First-principles data

With r2SCAN+rVV10, we obtain for the (101) surface of C6H6CdN10O2S (space group P-1) (terminated by 2 O (out of C2H2O2N), with S (out of NS), N (out of NS), N, HN2, C2H2N (out of C2H2O2N) and CHN beneath, from the bulk band edges) an electron affinity of 3.5 eV.
With DFT-r2SCAN, we obtain for the (71-1) surface of Al4GeO8 (space group C2/m) (ending in Al4GeO8 over Al4GeO8) an outer atoms move out from slab middle (Ge) of -0.14 Å.
Calculations on Se on the Cd site (Se_Cd) in ordered CdSe0.75S0.25 (space group Pmn2_1) (site 2a at 0 0.83 0.48) with DFT-HSE06 yield a transition level above valence band (+2/+1) of 0.23 eV, a transition level below conduction band (+2/+1) of 1.49 eV, a transition level above valence band (+1/0) of 0.52 eV and a transition level below conduction band (+1/0) of 1.21 eV.
Calculations on the (001) surface of antimony oxychloride (SbOCl) (space group P2_1/c) (SbO-terminated, with Cl beneath, from the bulk band edges) with DFT-r2SCAN yield an ionization energy of 6.4 eV.